| crystal | space group | functional | result |
|---|---|---|---|
| Rb3MnH6 | Fm-3m | DFT-r2SCAN | principal component of the electric field gradient at the manganese site 4.26 ×10²¹ V/m²; electric field gradient asymmetry η at the manganese nucleus 0.00; Mn NQCC (absolute value) 34.0 MHz; highest ν_NQR(Mn) 10.2 MHz; principal component of the electric field gradient at the hydrogen site 0.91 ×10²¹ V/m²; electric field gradient asymmetry η at the hydrogen nucleus 0.07 |
| Ag5Zn6 | Immm | DFT-r2SCAN | ΔEf 0.00 eV/atom |
| HfNbRu2 | Pmma | DFT-r2SCAN | average Bader volume of Hf 12.6 Å³; average Bader volume of Nb 13.6 Å³; average Bader volume of Ru 19.5 Å³ |
| CsCl-type LuHg | Pm-3m | DFT-r2SCAN | ΔEf -0.52 eV/atom |